Simulation summary

Compound  Space group  Case  Method  D(E) averaged from about 0.2 eV below to about 0.2 eV above E_F [states/eV per atom]
Ca4CuZn  P4/mmm  using the Ca4AuZn cell parameters  HSE06 hybrid DFT  0.756
Ta2NbAsB2  Amm2  -  r2SCAN meta-GGA  0.708